optB86b-vdW predicts that AsTeSe$_{2}$ in P1, triclinic has a total magnetic moment per atom of 0.00 μ_B/atom. r²SCAN predicts that Zr3N2 in R-3c has a total magnetic moment per atom of 0.00 μ_B/atom. r²SCAN+rVV10 predicts that CuHg$_{2}$AlS$_{4}$ in I-42m, tetragonal has a total magnetic moment per atom of 0.00 μ_B/atom. HSE06+D3 gives LiInP$_{2}$Se$_{6}$ in C2, monoclinic a total magnetic moment per atom of 0.00 μ_B/atom. r²SCAN+rVV10 predicts that U$_{8}$AlSb$_{8}$Te$_{7}$ in I4mm, tetragonal (remark: the magnetic order is undecided) has a total magnetic moment per atom of 1.01 μ_B/atom. r²SCAN gives Mn2Pd3Sn in C2/m (remark: the magnetic order is undecided) a total magnetic moment per atom of 0.00 μ_B/atom. r²SCAN+rVV10 predicts that LuB$_{4}$ in P4/mbm, tetragonal has a total magnetic moment per atom of 0.00 μ_B/atom. r²SCAN+rVV10 predicts that BiInS$_{2}$ in Cmcm, orthorhombic has a total magnetic moment per atom of 0.00 μ_B/atom. r²SCAN predicts that orthorhombic perovskite LuCoO$_{3}$ has a total magnetic moment per atom of 0.00 μ_B/atom. r²SCAN predicts that Pd3Sb in Pmma has a total magnetic moment per atom of 0.00 μ_B/atom. r²SCAN gives Sm$_{2}$Co$_{5}$Ga$_{2}$ in R-3m, rhombohedral (remark: 4f moments left out) a total magnetic moment per atom of 0.28 μ_B/atom. r²SCAN gives TmIn$_{2}$Sn in P4/mmm, tetragonal (remark: 4f moments left out) a total magnetic moment per atom of 0.00 μ_B/atom. r²SCAN gives ScCoC2 in P4/nmm a total magnetic moment per atom of 0.00 μ_B/atom. HSE predicts that Ba$_{7}$CaNb$_{4}$V$_{4}$O$_{24}$ in P1, triclinic has a total magnetic moment per atom of 0.00 μ_B/atom. r²SCAN+rVV10 predicts that Y2Zn3 in Cmcm (remark: the magnetic order is undecided) has a total magnetic moment per atom of 0.09 μ_B/atom. r²SCAN+rVV10 gives 2H-MoTe2 in P63/mmc a total magnetic moment per atom of 0.00 μ_B/atom. r²SCAN predicts that Hf$_{3}$ZnC$_{2}$ in P6$_{3}$/mmc, hexagonal has a total magnetic moment per atom of 0.00 μ_B/atom. r²SCAN predicts that Mg$_{2}$Ag$_{5}$Al in Pbam, orthorhombic has a total magnetic moment per atom of 0.00 μ_B/atom. r²SCAN+rVV10 predicts that Pb27Sn8ReTe36 in Amm2 (remark: the magnetic order is undecided) has a total magnetic moment per atom of 0.07 μ_B/atom. r²SCAN gives GdRhTe in F-43m a total magnetic moment per atom of 2.33 μ_B/atom. r²SCAN gives CuHg$_{2}$GaS$_{4}$ in I-4, tetragonal a total magnetic moment per atom of 0.00 μ_B/atom. DFT-LDA predicts that Pd$_{5}$AuIn$_{3}$ in P6$_{3}$/mcm, hexagonal has a total magnetic moment per atom of 0.00 μ_B/atom. r²SCAN+rVV10 predicts that Ag$_{2}$CdSnTe$_{4}$ in I-42m, tetragonal has a total magnetic moment per atom of 0.00 μ_B/atom. r²SCAN predicts that Ge$_{2}$Te$_{3}$ in P1, triclinic has a total magnetic moment per atom of 0.00 μ_B/atom.